| Formula | Space group | System | Functional | Remark | Elastic constant C12 [GPa] |
|---|---|---|---|---|---|
| hexagonal ordered Ta₀.₅Nb₀.₅B₂ | P6/mmm | (1+1) SL | BEEF-vdW | doubtful | 134.2 |